First-principles data

At the DFT (r2SCAN) level, the (010) surface of MgCdS2 (Cm, No. 8) (d_slab = 4.1 Å) shows a calculated band gap of 3.26 eV.